Computed values

Task: estimate the OFR2 result for Sc2OsPd (P4/mmm).
Answer: heat of formation -0.74 eV/atom

Q: What does MS1 give for CrFe5Al2 (I4/mmm) (remark: doubtful: it includes the strain energy of another functional's geometry)?
A: The heat of formation is -0.12 eV/atom.

Q: What does r2SCAN+SOC give for Hf2Nb2WC5 (R3m) (+1.6% biaxial strain in the (0001) plane, other dimensions held)?
A: The average DOS within approximately ±0.2 eV of the Fermi level is 0.265 states/eV per atom.

Task: estimate the PBEsol result for Co3Sn2Sb (P4/mmm).
Answer: power reflection coefficient at 589 nm 46.88 %, imaginary refractive index (589 nm) 2.578, refractive index at a wavelength of 193 nm 1.376 and imaginary refractive index (193 nm) 3.005

Q: What does r2SCAN+SOC give for HfTiNbSn (P4mm) (+1.6% biaxial strain in the (001) plane)?
A: The computed Eg is 0.00 eV.

Task: estimate the PBEsol result for LiSc2RuO6 (C2/m).
Answer: volumetric mass density 4.450 g/cm^3, average nearest-neighbor distance ⟨dNN⟩ 1.956 Å, a-axis lattice constant 9.614 Å, cell parameter along the b axis 5.313 Å, lattice parameter c 5.031 Å and conventional unit-cell parameter β 121.4 °

Task: estimate the PBEsol result for Ca2BiI (R-3m).
Answer: V/N 34.4 Å3/atom

Q: What does HSE12 give for Tl2CuMnCl6 (C2/m) (spins up-up-down) (remark: doubtful)?
A: The computed Eg is 0.87 eV.